First-principles data

Y3RuGa3Ge2 (space group P-62m), (10-10) surface, 17.9 Å film
functional: WC
WF: 2.83 eV

tetragonal WRhPtNi (space group I-4m2), (1 0 0) surface plane, 5.7 Å film
functional: rev-vdW-DF2
WF: 5.22 eV

rhombohedral SrNi2Ge (space group R-3m), (11-20) surface plane, 8.2 Å film
functional: OFR2
WF: 3.37 eV

cubic Ir3Rh (space group Pm-3m), (1 1 1) surface plane, 17.6 Å film
functional: r2SCAN+SOC
WF: 5.44 eV

hexagonal Pd2InGa (space group P6_3/mmc), (11-20) surface plane, 8.3 Å film
functional: HSE06
WF: 4.41 eV

tetragonal Pd4Ni (space group I4/mmm), (1 0 1) surface plane, 8.1 Å film
functional: vdW-DF-cx
WF: 4.73 eV

tetragonal Co4Pt4Ni (space group I4/mmm), (1 0 0) surface plane, 7.9 Å film
functional: LDA
WF: 5.27 eV

Ta3Pt4 (space group I4/mmm), (110) surface, 9.5 Å film
functional: PBEsol
WF: 4.87 eV

Cr2Te2BrI, Ti substituting for Cr (next to 2 Br and 4 Te) in a sheet, 1 in 12
functional: PBEsol
remark: doubtful
WF: 5.22 eV

tetragonal IrPdZnSn (space group I-4m2), (1 0 0) surface plane, 8.3 Å film
functional: HSE06
WF: 4.45 eV

Ba4Sr4Ca5 (space group I4/m), (100) surface, 14.8 Å film
functional: PBEsol
WF: 2.41 eV

tetragonal Ti3MoCo2 (space group P4/mmm), (1 0 1) surface plane, 5.7 Å film
functional: PBEsol
WF: 4.12 eV